Simulation summary

| Crystal | Space group | System | Functional | Remark | Result |
|---|---|---|---|---|---|
| Cd4HgS4Te | Cm | - | DFT-r2SCAN | - | effective mass of electrons 0.10 m_0 |
| tetragonal cesium manganese arsenide (CsMnAs) | P4/nmm | Sb on the Mn site (Sb(Mn)), sublattice concentration 1/8 | DFT-r2SCAN | - | maximum spin magnetic moment on a single atom 4.225 Bohr magnetons |
| monoclinic Pb2CdSeTe2 | C2/m | neutral Pb vacancy (V(Pb)) (next to 1 Se and 5 Te), 36-site supercell | DFT-r2SCAN | doubtful: the cells may differ in a second way, such as a distortion that only some of them made, so their differences needn't come from the stated change | largest displacement magnitude among host-lattice atoms 0.467 angstrom |
| tetragonal yttrium manganese selenide (Y2MnSe4) | I41/amd | Fe on the Mn site (Fe(Mn)), sublattice concentration 1/4 | DFT-HSE06 | - | total spin magnetic moment of the cell 19 Bohr magnetons; maximum spin magnetic moment on a single atom 4.520 Bohr magnetons |
| monoclinic sodium palladium oxide (Na2PdO3) | C2/m | Ca on the Na site (Ca(Na)) (site 2 of 3), sublattice concentration 1/12 | PET-OMat-S (machine-learned potential) | - | ΔE_sub -2.87 eV |
| Ti2GeN | R-3m | - | DFT-PBEsol | without LO-TO splitting | ω_max(Γ) 620 cm^-1 |
| Nb3Te2 | I4/mmm | neutral Nb vacancy (9-fold site), 25-atom cell | HSE06+D3(BJ) | - | DOS within ~0.4 eV of E_F 0.422 states/eV per atom |
| tetragonal barium oxide (Ba2O) | P4/nmm | (100)-oriented surface, d_slab = 10.1 Å | AM05 | - | theoretical energy band gap 0.00 eV |
| cubic Ta-Mo compound Ta3Mo(110) | Fm-3m | d_slab = 6.9 Å | DFT-PBEsol | - | electron work function 4.81 eV |
| tetragonal Y-Zn-In compound YZnIn6 | P4/mmm | Sn on the In site (Sn(In)) (site 1 of 2), sublattice concentration 1/24 | DFT-r2SCAN | - | ΔE_sub 0.09 eV |
| akimotoite (MgSiO3) | R-3 | Fe substituting for Si, 25% Fe | PBEsol+SOC | - | total spin magnetic moment of the cell 2.001 Bohr magnetons; maximum spin magnetic moment on a single atom 1.731 Bohr magnetons; largest orbital moment magnitude on any atom 0.099 Bohr magnetons |
| monoclinic gallium aluminum antimonide (Ga5AlSb6) | Pm | Te on the Sb site (Te(Sb)) (site 5 of 6), sublattice concentration 1/12 | optB88-vdW | doubtful: it includes the strain energy of another functional's geometry | ΔE_sub 0.00 eV |